* SiH4 adsorbed on Ru(0001), with a quarter layer of O in hcp hollows (2×2), coverage 0.99 per nm², reacted: split into SiH2 (on Ru) and 2 × H (on Ru), 2 Si-H bonds opened: RPBE d_min(Si_ads-Ru_surf) 2.35 Å